When the AuCd-type MoPt (110) surface (8.1 Å film) is calculated with GGA-PBEsol, the work function Φ is 4.62 eV.
When Ga at the Sn position (Ga(Sn)) (site 1 of 2) in a sheet of Sn3Se4 (1 in 12) is calculated with r2SCAN meta-GGA (remark: doubtful: the cells may differ in a second way, such as a distortion that only some of them made, so their differences needn't come from the stated change), the work function Φ is 5.44 eV.
We ran GGA-PBEsol on the RuIr8 (110) surface (I4/mmm, #139) (5.7 Å film) and found that its work function Φ is 5.45 eV.
When the AuCu4 (110) surface (I4/mmm, #139) (5.8 Å film) is calculated with GGA-PBEsol, the work function Φ is 4.94 eV.